Sn2Te3 (space group R-3m, #166), (0001) slab by GGA-PBEsol → surface energy per unit area 0.13 J/m^2